Simulation summary

potassium gallium hydride (K3GaH6) in Cmc2_1, orthorhombic by DFT-HSE06 → computed minimum direct energy gap 4.48 eV, computed band gap with SOC 4.44 eV
Bi3SrO4Cl3 in I4mm, tetragonal by r2SCAN+rVV10 → Bi 6s orbital occupancy per atom 1.8, centre of gravity of the occupied Bi 6s states with respect to the top of the valence band -9.48 eV, Bi 6p orbital occupancy per atom 1.4, centre of gravity of the occupied Bi 6p states with respect to the top of the valence band -4.47 eV, O 2p orbital occupancy per atom 5.0, centre of gravity of the occupied O 2p states with respect to the top of the valence band -3.12 eV
yttrium gold silicide (Y3Au2Si3) in Cmcm, orthorhombic by DFT-r2SCAN → stiffness coefficient c11 190 GPa, stiffness coefficient c12 82.4 GPa, stiffness coefficient c13 50.6 GPa, stiffness coefficient c22 176 GPa, stiffness coefficient c23 62.0 GPa, stiffness coefficient c33 178 GPa
intermetallic ScPtSn in P-62m, hexagonal by DFT-r2SCAN → bulk modulus B 130 GPa